Within PW6B95-D3(BJ)//ωB97X-D3(BJ), the homogeneous gas reaction MoO2Br2 + HI → MoO(OH)Br2I (addition route) (remark: not checked against measurements; part of the path wasn't followed, so the barrier may be higher) is found to have an enthalpy of the singlet transition state relative to the separated reactants at 298 K of 56.4 kJ mol⁻¹. wurtzite AlN with Ca on 12.5% of the cation sites and Ge on 12.5% of the cation sites (stress-free, one quasi-random Al36Ca6Ge6N48 cell, single domain) was studied in r²SCAN+rVV10 (remark: not checked against measurements), where its piezoelectric coefficient e33 equals 1.34 C m⁻², its piezoelectric coefficient e31 equals -0.53 C m⁻², its piezoelectric coefficient e15 equals -0.36 C m⁻² and its effective e31 of a clamped film equals -0.98 C m⁻².